With DFT-r2SCAN, we obtain for TiMnO4 (I-4m2) a largest spin moment on one atom of 2.831 μB. With DFT-r2SCAN, we obtain for Zn_Te⁰ in Y6ZnTe2 (P-62m) (cell size N_atoms = 27) a mean outward shift of the defect site's first shell of neighbours of -0.059 Å and a largest shift of a host atom of 0.167 Å. With DFT-r2SCAN, we obtain for Sn_In (14-fold site) in ordered Sr0.5Ca0.5LaIn2 (R-3m) (site fraction 1/16) a substitution energy of -0.36 eV. With vdW-DF2, we obtain for Mn_Si (next to 3 Ge and 1 Sn) in Sn5Ge4Si3 (P3m1) (site fraction 1/9) (remark: doubtful: the moment doesn't fit the electron count, so bands are partly filled on this k-mesh) a net spin moment of the cell of 3.569 μB and a largest spin moment on one atom of 3.559 μB. With DFT-HSE06, we obtain for Br_S (next to 1 Ag, 1 Cd and 2 In) in AgCd2InS4 (Cm) (site fraction 1/16) a substitution energy of 1.04 eV. With DFT-PBEsol, we obtain for H_i⁰ in Mg3HfNi4 (P4/mmm) (cell size N_atoms = 32) a density of states within about 0.4 eV of the Fermi level of 0.577 states/eV per atom. Calculations on LaBi3Fe4O12 (Pm) with DFT-HSE06 yield a calculated widest gap near the Fermi level of 2.131 eV, a calculated gap between filled and empty levels of 2.131 eV and a largest spin moment on one atom of 4.192 μB. Calculations on Ag_Mg (site 3 of 3) in Mg3Cd3S5Se (Pm) (site fraction 1/6) with M05 (remark: doubtful: the moment doesn't fit the electron count, so bands are partly filled on this k-mesh) yield a calculated widest gap near the Fermi level of 2.779 eV, a calculated gap between filled and empty levels of 0.000 eV, a net spin moment of the cell of 0.750 μB and a largest spin moment on one atom of 0.100 μB. Calculations on Mg3ZnIn4As4Se4 (R3m) with SOGGA yield a formation energy of -0.52 eV/atom. With r²SCAN+D3(BJ), we obtain for Bi_As in β-As2Te3 (R-3m) (site fraction 1/14) a substitution energy of -0.52 eV. With DFT-PBEsol, we obtain for a neutral Si vacancy (site 1 of 3) in Ta2TiSi3C6 (P3m1) (36-atom cell, from the pure elements) a formation energy of 6.08 eV. With DFT-PBEsol, we obtain for the (110) surface of ordered Hf0.2Zr0.4Ti0.4N (I4mm) (4.4 Å thick film) a work function of 2.66 eV.